First-principles data

| crystal | system | observed | functional | calculated band gap [eV] |
|---|---|---|---|---|
| α-As | -3% uniaxial strain along [11-20] | unstrained As (amorphous): band gap 1.18 eV (300 K) | r2SCAN+D3(BJ) | 0.0 |